Compound  Symmetry  Functional  Result
Na3BiO3  I-43m  DFT-r2SCAN  shear modulus 29 GPa; Young's modulus 71 GPa
CS2O3F2(02-21) slab  P3121, trigonal  r2SCAN+D4  surface energy 0.14 J/m²